First-principles data

Crystal, Symmetry, Functional, Remark, Enthalpy of mixing ΔH_mix with respect to pure Fd3̄m carbon and Fd3̄m silicon [meV per atom]
Si3C, P-4m2, PBE, doubtful: the cell and its end members may not have kept one structure, 242.8